Computed values

Task: estimate the DFT (r2SCAN) result for MnFeAl2 (Cmmm).
Answer: energy above hull 4 meV/atom

Q: What does r²SCAN+U shifted to the HSE06 gap give for Ra3Fe2O8 (R-3m)?
A: The direct absorption at 589 nm is 20 per μm.

Q: What does r²SCAN shifted to the HSE06 gap give for ordered In1.5Al0.5F3 (Fmmm)?
A: The direct absorption at 589 nm is 7.5 per μm.

Q: What does DFT (r2SCAN) give for Sc8RuGa2 (C2/m)?
A: The Curie temperature is 159 K.